First-principles data

When beta-brass (CuZn) in Pm-3m is calculated with phonons alone in r2SCAN, at 300 K, the electron mean free path λ at room temperature (r2SCAN) is 18.7 nm.
When Ga1 Pt4 Zn3 in Pmmm is calculated with phonons alone in r2SCAN, at 300 K, the electron mean free path λ at room temperature (r2SCAN) is 27.1 nm.
When Al1 B4 Dy1 in Cmmm is calculated with phonons alone in r2SCAN, at 300 K, the electron mean free path λ at room temperature (r2SCAN) is 24.0 nm.
When B2 C1 Hf2 in P63/mmc is calculated with phonons alone in r2SCAN, at 300 K, the electron mean free path λ at room temperature (r2SCAN) is 30.2 nm.
We ran phonons alone in r2SCAN, at 300 K on As1 Pd5 Sc1 in P4/mmm and found that its electron mean free path λ at room temperature (r2SCAN) is 23.7 nm.
When ZrSi2 (zirconium disilicide) in Cmcm is calculated with phonons alone in r2SCAN, at 300 K, the electron mean free path λ at room temperature (r2SCAN) is 15.1 nm.
We ran phonons alone in r2SCAN, at 300 K on B1 Ca2 Pd6 in Fm-3m and found that its electron mean free path λ at room temperature (r2SCAN) is 29.3 nm.
When Bi3 Po2 Te2 in R-3m is calculated with phonons alone in r2SCAN, at 300 K, the electron mean free path λ at room temperature (r2SCAN) is 3.3 nm.
We ran phonons alone in r2SCAN, at 300 K on B1 C4 Zr5 in I4/m and found that its electron mean free path λ at room temperature (r2SCAN) is 16.6 nm.
When Ag5TlSe in P4/nmm is calculated with phonons alone in r2SCAN, at 300 K, the electron mean free path λ at room temperature (r2SCAN) is 22.7 nm.
When Ge2 Li3 Pt1 in I41/amd is calculated with phonons alone in r2SCAN, at 300 K, the electron mean free path λ at room temperature (r2SCAN) is 7.5 nm.
We ran phonons alone in r2SCAN, at 300 K on B2 C3 O2 Ti6 in R-3m and found that its electron mean free path λ at room temperature (r2SCAN) is 9.3 nm.
When Li1 Zn3 in P63/mmc is calculated with phonons alone in r2SCAN, at 300 K, the electron mean free path λ at room temperature (r2SCAN) is 16.0 nm.
When Co2 Sn5 in C2/c is calculated with phonons alone in r2SCAN, at 300 K, the electron mean free path λ at room temperature (r2SCAN) is 4.5 nm.
When B8 Os3 V1 in P63/mmc is calculated with phonons alone in r2SCAN, at 300 K, the electron mean free path λ at room temperature (r2SCAN) is 14.3 nm.
When C3 O1 Ti4 in R-3m is calculated with phonons alone in r2SCAN, at 300 K, the electron mean free path λ at room temperature (r2SCAN) is 4.9 nm.
We ran phonons alone in r2SCAN, at 300 K on B4 Dy1 Zr1 in P6/mmm and found that its electron mean free path λ at room temperature (r2SCAN) is 15.2 nm.
When V2CH in P3m1 is calculated with phonons alone in r2SCAN, at 300 K, the electron mean free path λ at room temperature (r2SCAN) is 8.6 nm.
When Er1 Ni6 Si4 in P-6m2 is calculated with phonons alone in r2SCAN, at 300 K, the electron mean free path λ at room temperature (r2SCAN) is 8.0 nm.
We ran phonons alone in r2SCAN, at 300 K on Be2 C3 Hf2 in R-3m and found that its electron mean free path λ at room temperature (r2SCAN) is 23.6 nm.
We ran phonons alone in r2SCAN, at 300 K on B4 S1 Zr3 in P-6m2 and found that its electron mean free path λ at room temperature (r2SCAN) is 28.5 nm.
We ran phonons alone in r2SCAN, at 300 K on B2 C1 Ti2 in R-3m and found that its electron mean free path λ at room temperature (r2SCAN) is 39.8 nm.
When O4 Pt2 W1 in C2/c is calculated with phonons alone in r2SCAN, at 300 K, the electron mean free path λ at room temperature (r2SCAN) is 29.4 nm.
We ran phonons alone in r2SCAN, at 300 K on Nb3 Ti1 in Immm and found that its electron mean free path λ at room temperature (r2SCAN) is 1.5 nm.
We ran phonons alone in r2SCAN, at 300 K on Al1 Ga1 Li4 Mg2 in R3m and found that its electron mean free path λ at room temperature (r2SCAN) is 14.4 nm.
We ran phonons alone in r2SCAN, at 300 K on O1 Zr2 in P-31m and found that its electron mean free path λ at room temperature (r2SCAN) is 6.5 nm.
When B4 C3 Ti4 V1 in P-3m1 is calculated with phonons alone in r2SCAN, at 300 K, the electron mean free path λ at room temperature (r2SCAN) is 7.9 nm.
When Li1 N4 Zr3 in Pm-3m is calculated with phonons alone in r2SCAN, at 300 K, the electron mean free path λ at room temperature (r2SCAN) is 9.1 nm.
When Mg8 N2 Sc1 in P-3m1 is calculated with phonons alone in r2SCAN, at 300 K, the electron mean free path λ at room temperature (r2SCAN) is 18.5 nm.
We ran phonons alone in r2SCAN, at 300 K on B4 Os4 Sm1 in P42/n and found that its electron mean free path λ at room temperature (r2SCAN) is 1.1 nm.
When MgCoGe in P4/nmm is calculated with phonons alone in r2SCAN, at 300 K, the electron mean free path λ at room temperature (r2SCAN) is 8.3 nm.
We ran phonons alone in r2SCAN, at 300 K on In1 Pd1 in Pm-3m and found that its electron mean free path λ at room temperature (r2SCAN) is 9.8 nm.